Calculations on an Si atom occupying an W site in amorphous WSi2 (mean across local environments, one per site) with PBEsol on r²SCAN geometries (remark: not checked against measurements; a learned potential made the glass; the glass settled further at some sites) yield a substitutional formation energy referenced to bulk Si and bulk W of 1.45 eV.

With r²SCAN+rVV10 on rescaled rev-vdW-DF2 geometries, we obtain for the Al-terminated Al3Ta(110) surface with one Al atom at 5.3 Å depth replaced by Cu (remark: the same calculation in rev-vdW-DF2 missed its lab check on pure metals) a substitution energy of Cu for Al relative to bulk Cu and bulk Al of 0.63 eV.

Calculations on P substituting for one Al atom at a depth of 2.7 Å in Al-terminated γ-TiAl(110) (Miller indices refer to the four-atom cell) with RPBE on rescaled rev-vdW-DF2 geometries (remark: the same calculation in rev-vdW-DF2 missed its lab check on pure metals) yield a ΔE for host + PH3(g) → host with P in place of one Al + 3/2 H2(g) + Al(s) of -0.08 eV and an E_segr from a like site at 5.5 Å depth to this site (negative if exothermic) of 0.09 eV.

Calculations on the NiAl(110) slab with one B atom substituted at the Al site 2.1 Å below its Al/Ni-terminated surface with RPBE on rescaled rev-vdW-DF2 geometries (remark: the same calculation in rev-vdW-DF2 missed its lab check on pure metals) yield a ΔE for host + BH3(g) → host with B in place of one Al + 3/2 H2(g) + Al(s) of 1.07 eV and an E_segr from a like site at 4.2 Å depth to this site (negative if exothermic) of -0.24 eV.

With PBEsol on r²SCAN geometries, we obtain for an Au atom occupying an Ta site in amorphous Ta4N5 (mean across local environments, one per site) (remark: not checked against measurements; a learned potential made the glass) a substitutional formation energy referenced to bulk Au and bulk Ta of 3.18 eV.

With RPBE on r²SCAN geometries, we obtain for an Ti atom occupying an Ta site in amorphous Ta4N (mean across local environments, one per site) (remark: not checked against measurements; a learned potential made the glass) a substitutional formation energy referenced to bulk Ti and bulk Ta of -0.52 eV.

With PBEsol on r²SCAN geometries, we obtain for an Ir atom occupying an Ta site in amorphous TaC (mean across local environments, one per site) (remark: not checked against measurements; a learned potential made the glass) a substitutional formation energy referenced to bulk Ir and bulk Ta of 2.03 eV.

With r²SCAN+rVV10 on rescaled rev-vdW-DF2 geometries, we obtain for Ge in place of one N atom 0.8 Å below the N-terminated ε-TaN(10-11) surface (Ge moves off-site on relaxation) (remark: the same calculation in rev-vdW-DF2 missed its lab check on pure metals) a substitution energy (Ge taken from solid Ge, N returned to gaseous NH3 minus 3/2 H2) of 1.58 eV and an E_segr from a like site at 4.8 Å depth to this site (negative if exothermic) of -4.97 eV.

With rev-vdW-DF2, we obtain for one Al atom in Mo(111) (substitutional site, top surface layer) (remark: this method missed its lab check on pure metals) a substitution energy of Al for Mo relative to bulk Al and bulk Mo of -1.35 eV and an E_segr from a like site at 5.2 Å depth to this site (negative if exothermic) of -1.27 eV.

Calculations on the Ti(0001) slab with a single I-for-Ti substitution at 4.5 Å depth with r²SCAN+rVV10 on rescaled rev-vdW-DF2 geometries (remark: the same calculation in rev-vdW-DF2 missed its lab check on pure metals; magnetic, but relaxed without spin) yield a substitution energy of I for Ti (I referenced to gas-phase HI minus ½ H2, Ti to solid Ti) of 0.42 eV.

With rev-vdW-DF2, we obtain for the Cu(110) slab with a single Hf-for-Cu substitution at 1.2 Å depth (remark: this method missed its lab check on pure metals) a substitution energy of Hf for Cu relative to bulk Hf and bulk Cu of 0.03 eV and an E_segr from a like site at 3.7 Å depth to this site (negative if exothermic) of -0.27 eV.

Calculations on W in place of one Rh atom 0.2 Å below the Al/Rh-terminated RhAl(110) surface with RPBE on rescaled rev-vdW-DF2 geometries (remark: the same calculation in rev-vdW-DF2 missed its lab check on pure metals) yield a substitution energy of W for Rh relative to bulk W and bulk Rh of 3.54 eV and an E_segr from a like site at 4.3 Å depth to this site (negative if exothermic) of 0.15 eV.

With r²SCAN+rVV10 on rescaled rev-vdW-DF2 geometries, we obtain for one nitrogen atom incorporated on the silicon sublattice in the outermost plane of the silicon-terminated (10-12) face of NbSi2 (N moves off-site on relaxation) (remark: the same calculation in rev-vdW-DF2 missed its lab check on pure metals) a ΔE for host + NH3(g) → host with N in place of one Si + 3/2 H2(g) + Si(s) of 1.19 eV and an E_segr from a like site at 4.1 Å depth to this site (negative if exothermic) of -2.05 eV.

With rev-vdW-DF2, we obtain for Mg in place of one Si atom 1.9 Å below the Si-terminated TaSi2(10-12) surface (remark: this method missed its lab check on pure metals) a substitution energy of Mg for Si relative to bulk Mg and bulk Si of 1.96 eV and an E_segr from a like site at 4.2 Å depth to this site (negative if exothermic) of 0.45 eV.

With BEEF-vdW on rescaled rev-vdW-DF2 geometries, we obtain for the Pt(111) slab with a single Cl-for-Pt substitution at 2.3 Å depth (remark: the same calculation in rev-vdW-DF2 missed its lab check on pure metals) a substitution energy of Cl for Pt (Cl referenced to gas-phase HCl minus ½ H2, Pt to solid Pt) of 3.17 eV and an E_segr from a like site at 4.6 Å depth to this site (negative if exothermic) of -0.21 eV.

With BEEF-vdW on rescaled rev-vdW-DF2 geometries, we obtain for W in place of one Si atom in the top plane of the Ni/Si-terminated NiSi(111) surface (axes b < a < c) (remark: the same calculation in rev-vdW-DF2 missed its lab check on pure metals; a whole plane shifted sideways, so it may depend on the slab's size) a substitution energy of W for Si relative to bulk W and bulk Si of 2.67 eV and an E_segr from a like site at 4.9 Å depth to this site (negative if exothermic) of -0.17 eV.

Calculations on Ti_Si in MoSi2(112) (tetragonal phase, Si termination, depth 2.5 Å) with BEEF-vdW on rescaled rev-vdW-DF2 geometries (remark: the same calculation in rev-vdW-DF2 missed its lab check on pure metals) yield a substitution energy of Ti for Si relative to bulk Ti and bulk Si of 0.24 eV and an E_segr from a like site at 4.4 Å depth to this site (negative if exothermic) of -0.39 eV.

Calculations on C in place of one Si atom 1.4 Å below the Si-terminated MnP-type RhSi(011) surface (axes b < a < c, C relaxes off the site) with BEEF-vdW on rescaled rev-vdW-DF2 geometries (remark: the same calculation in rev-vdW-DF2 missed its lab check on pure metals) yield a ΔEf(C_Si) vs. CH4(g) − 2 H2(g) and solid Si of 4.65 eV and an E_segr from a like site at 4.2 Å depth to this site (negative if exothermic) of -0.40 eV.

Calculations on substitutional Ta at the Co site 3.8 Å below the Si-terminated CoSi2(111) surface (Ta moves off-site on relaxation) with rev-vdW-DF2 (remark: this method missed its lab check on pure metals; the thin clean slab is slightly more stable with its upper planes slid) yield a ΔE for host + Ta(s) → host with Ta replacing one Co + Co(s, ferromagnetic) of 2.40 eV.

With rev-vdW-DF2, we obtain for the CoSi(100) slab with one Ga atom substituted at the Co site 0.9 Å below its Co/Si-terminated surface (Ga moves off-site on relaxation) (remark: this method missed its lab check on pure metals; the clean slab may be magnetic) an E_sub (Ga from GaH3(g) − 3/2 H2(g), Co to FM bulk Co) of -0.81 eV.

With rev-vdW-DF2, we obtain for Mo replacing one Si atom at a depth of 3.1 Å in Ni-terminated δ-Ni2Si(100) (lattice parameters b < a < c) (remark: this method missed its lab check on pure metals; the clean slab may be magnetic) a substitution energy of Mo for Si relative to bulk Mo and bulk Si of 2.77 eV.

With BEEF-vdW on rescaled rev-vdW-DF2 geometries, we obtain for Br in place of one Ru atom 2.3 Å below the Ru(10-11) surface (remark: the same calculation in rev-vdW-DF2 missed its lab check on pure metals; metastable, as the impurity lies over 1 eV lower away from the site) a substitution energy of Br for Ru (Br referenced to gas-phase HBr minus ½ H2, Ru to solid Ru) of 4.54 eV and an E_segr from a like site at 4.4 Å depth to this site (negative if exothermic) of 0.22 eV.

Calculations on F in place of one Si atom in the top plane of the Si/Ti-terminated TiSi(210) surface (axes b < c < a, F relaxes off the site) with r²SCAN+rVV10 on rescaled rev-vdW-DF2 geometries (remark: the same calculation in rev-vdW-DF2 missed its lab check on pure metals) yield a substitution energy of F for Si (F referenced to gas-phase HF minus ½ H2, Si to solid Si) of -0.23 eV and an E_segr from a like site at 5.0 Å depth to this site (negative if exothermic) of -1.61 eV.

With rev-vdW-DF2, we obtain for substitutional Nb at the Ru site 1.3 Å below the Al-terminated RuAl(100) surface (remark: this method missed its lab check on pure metals) a substitution energy of Nb for Ru relative to bulk Nb and bulk Ru of 1.44 eV and an E_segr from a like site at 4.3 Å depth to this site (negative if exothermic) of 0.94 eV.